Calculated properties

(001) monoclinic Ni4Ge3Si surface (space group P21/m, no. 11), terminated by Ge over Ni and Ni
functional: r²SCAN
direction-averaged surface stress (tensile positive): 0.5 N/m

orthorhombic zinc tin oxide (ZnSn2O5) (space group Cmcm, no. 63), substitutional N impurity at the O site (NO), 4c site (0, 0.78, 0.25), most favorable growth conditions for this defect
functional: r²SCAN with HSE06 band edges
E_f(q = +1, E_F = E_VBM): 2.65 eV
E_f(q = 0, E_F = E_VBM): 2.96 eV
E_f(q = -1, E_F = E_VBM): 4.16 eV

tetragonal SrTiO3 (space group I4/mcm, no. 140), interstitial H atom (H(i))
functional: DD-RSH-CAM
remark: By its imaginary polar vibration the perfect crystal would distort at 0 K, and these numbers are for the undistorted form
(+/0) defect level above the top of the valence band: 4.31 eV
(+/0) defect level below the bottom of the conduction band: 0.00 eV

RbKS (space group Pnma), Ba on K's site
functional: DD-RSH-CAM
(+/0) defect level above the top of the valence band: 4.65 eV
(+/0) defect level below the bottom of the conduction band: 0.07 eV